Compound	Space group	System	Method	Near-Fermi-level density of states (DOS, window half-width ≈ 0.4 eV) [states/eV per atom]
IrSn2	Fm-3m	-	PBEsol	0.441
Au₁₅AgIn₄	P4/mmm	neutral In vacancy (site 2 of 2), 40-atom host supercell	BEEF-vdW	0.331